- InGaZnO4 in the amorphous phase, O atom (bonded to 1 Ga and 3 Zn; 2.74 Å from the defect) at an O vacancy (charge +2; the missing O was bonded to 1 In, 1 Ga and 1 Zn; nearest metals In at 2.1 Å, Zn at 2.2 Å, Ga at 2.4 Å, Zn at 2.9 Å and Zn at 3.0 Å): LAK on r²SCAN geometries (remark: such values missed their lab check; a learned potential made the glass) quadrupole coupling C_Q of ¹⁷O -3.04 MHz